HSE06 on r²SCAN geometries run on TaC (space group No. 225), Ag diffusion via vacancies, substituting for C, as a complex with a vacant C site (remark: not checked against measurements; a hybrid on so coarse a k-mesh is unreliable in a metal; activation energies built on it missed their lab check) finished: E_m (3D) = 3.35 eV
unimolecular rate theory on ωB97M(2)//PBE0-D3(BJ) run on gaseous cyclo[CH(CH2CH3)CH2CH2CH2CH2CH2], partial pressure 10 Pa in 100 Pa of N2 (remark: the same calculation in ωB97M-V missed its lab check on main-group rates; faster routes may be missing) finished: upper-limit log10 k_tot (k_tot in s⁻¹), single-step unimolecular dissociation, all channels, 100 °C = -31.4, upper-limit log10 k_tot (k_tot in s⁻¹), single-step unimolecular dissociation, all channels, 200 °C = -20.4, upper-limit log10 k_tot (k_tot in s⁻¹), single-step unimolecular dissociation, all channels, 300 °C = -13.2, upper-limit log10 k_tot (k_tot in s⁻¹), single-step unimolecular dissociation, all channels, 400 °C = -8.2, temperature at which the upper bound on the total single-step unimolecular decomposition rate constant reaches 0.01 s⁻¹ = 585 °C
ωB97M-V//ωB97X-D3(BJ) run on gas-phase dissociative ionization e⁻ + Si(OMe)3(OiPr) → Si(OMe)2(OiPr) + OCH3⁺ (rearranged) + 2 e⁻ (remark: not checked against measurements) finished: thermochemical onset at 0 K = 12.54 eV
DFT-PBEsol run on co-substituted antipolar Pbca-HfO2 with Al at a cation fraction of 12.5% and F at an anion fraction of 6.25%, zero external stress, random alloy modelled by one Hf28Al4O60F4 SQS (remark: not checked against measurements) finished: min(a_pc, b_pc, c_pc) = 4.983 Å, intermediate-length cell edge in the pseudocubic setting = 5.021 Å, longest pseudocubic lattice parameter = 5.206 Å
DD-RSH-CAM run on α-As2Te3, Sb_{As}, Wyckoff letter i, multiplicity 4, bonded to 3 Te, mean bond length 2.67 Å (remark: this method missed its lab check) finished: only stable charge state q = 0.00 e
harmonic transition-state theory on optB88-vdW//rev-vdW-DF2 run on the reaction Sc(CH3NC(CH3)NCH2)(Me-amd)2* → Sc(Me-amd)2* + CH3NC(CH3)NCH2* on Al/Sc-terminated Al3Sc(111), Me-amd: N,N'-dimethylacetamidinate (remark: the same calculation in rev-vdW-DF2 missed its lab check on barriers; the barrier may be too low, as DFT didn't follow the whole path) finished: 200 °C forward rate constant, log10(k/s⁻¹) = 6.7, 300 °C forward rate constant, log10(k/s⁻¹) = 7.7, 400 °C forward rate constant, log10(k/s⁻¹) = 8.4, log10 k_b (s⁻¹ per site, unit coverages) at 300 °C = 4.6
DFT-r2SCAN run on c-BN, F_{N}, charge state q = 0 finished: distance between F and its nearest B neighbour = 1.54 Å, 2nd to 4th shortest F–B interatomic distance = 1.94 Å
HSE06 on r²SCAN geometries run on amorphous In-Zn-O with In:Zn = 1:3, In atom (bonded to 5 O; 4.00 Å from the defect) at an O vacancy holding one H (charge +1; as H on metal; the missing O was bonded to 1 In and 3 Zn; nearest metals Zn at 1.9 Å, Zn at 2.0 Å, In at 2.3 Å, Zn at 2.4 Å and Zn at 3.1 Å) (remark: such values missed their lab check, which had only other elements; a learned potential made the glass) finished: ¹¹⁵In quadrupole coupling C_Q (eQV_zz/h) = 174 MHz
DFT-PBEsol run on Si(100)-(2×1), with one NH2 and one H on each dimer, and every NH2 on the same side of the row, band of the bend of SiH bonded to three Si (2 modes per cell) at the reacting site after the step N-H* + SiMe3(NMe2) → N-SiMe3* + HNMe2, 1.2 nm² cell (remark: not checked against measurements; the product may have lower forms; rough, from few k-points) finished: integrated IR absorption intensity per cell, summed over both in-plane polarisations = 540 km/mol
optB88-vdW//rev-vdW-DF2 run on cyclo[C(CH2CH3)(O)CHCCHCHCH] adsorbed on Ru(0001) (remark: the same calculation in rev-vdW-DF2 missed its lab check) finished: ΔE_f (vs. CH4(g), H2O(g), H2(g)) = 6.62 eV
LAK ΔSCF on r²SCAN geometries run on amorphous In-Ga-Zn oxide (In:Ga:Zn = 2:1:2), metal atom (of those within 4 Å) whose 1s level changes most at an O vacancy (charge +2) (remark: not checked against measurements; a learned potential made the glass; some sites include a lasting rearrangement of the glass) finished: 1σ of the In 3d CLS (N = 9 sites with In as that atom) = 0.23 eV, 1σ of the Zn 2p CLS (N = 5 sites with Zn as that atom) = 0.60 eV
vdW-DF2 run on HI on an initially clean (100) surface of TiN, coverage 0.86 per nm², reacted: split into I (on Ti) and H (on Ti), 1 I-H bond opened (remark: the same calculation in r2SCAN+rVV10 missed its lab check; other products may be lower) finished: reactive adsorption energy E_ads vs. gas-phase adsorbate (more negative = stronger binding) = -1.75 eV
r²SCAN+rVV10 run on wurtzite-type Ga0.75Sc0.25N with aluminum substituted on 50% of the cation sites, zero external stress, random alloy modelled by one Al24Sc12Ga12N48 SQS finished: cell volume per cation = 22.96 Å³, axial ratio c/a = 1.565, mean dimensionless internal parameter, u = 0.3883
PBEsol on HSE06 geometries run on 4H-SiC (space group P63mc), Zn on Si's site, 4H polytype, charge -1, spin 1/2, on the hexagonal site of Si, about Cs symmetry, nucleus: Zn with 4 C at 2.00 to 2.17 Å, part of the defect, 2.17 Å from the atom with the most spin (remark: a mean over unlike nuclei or directions) finished: ⁶⁷Zn electric quadrupole coupling e²qQ/h = 39.1 MHz, net unpaired spin inside the atomic Voronoi polyhedron = 0.078 electrons
RPBE run on diffusion of the Al vacancy along the Σ7 (321)[-111] symmetric tilt grain boundary in CsCl-type NiAl (remark: not checked against measurements) finished: migration barrier along [-111] = 1.22 eV, migration barrier along [1-45] = 1.22 eV, minimum migration barrier over directions, relative to the bulk value = -0.43 eV, migration barrier in the easiest direction minus the bulk's, plus the segregation energy = -0.86 eV
optB88-vdW on rev-vdW-DF2 geometries run on unfunctionalized Cu2O(111), ordered monolayer of the carboxylic acid C13H10O2 (R-COOH → RCOO* + H*, R = biphenyl-4-yl, H* on a surface anion) (remark: not checked against measurements; a non-stoichiometric surface may be more stable; a small difference, which magnifies errors; at one density or more, not every molecule is bonded to the surface; at one density or more, protons moved, so the layer isn't quite the equation's product; at one density or more, includes a rearrangement of the surface) finished: incremental reaction energy per added molecule (3.23 → 4.84 nm⁻², negative if exothermic) = -1.9 eV